Calculated properties

Crystal & Symmetry & Case & Functional & Calculated band gap [eV] \\
\hline
3R-molybdenum(IV) sulfide & R3m, rhombohedral & P = 1 GPa & TASK & 0.9 \\